Calculated properties

Crystal, Case, Functional, Remark, Nuclear quadrupole coupling constant C_Q of ¹⁷O [MHz]
amorphous In-Ga-Zn oxide (In:Ga:Zn = 3:1:1), "O atom (bonded to 4 In; 3.58 Å from the defect) at an O vacancy holding one H (charge +1; as H on metal; the missing O was bonded to 2 In and 2 Zn; nearest metals Zn at 2.0 Å, In at 2.1 Å, In at 2.4 Å, Zn at 2.6 Å and Zn at 3.1 Å)", LAK on r2SCAN geometries, such values missed their lab check; a learned potential made the glass, 1.69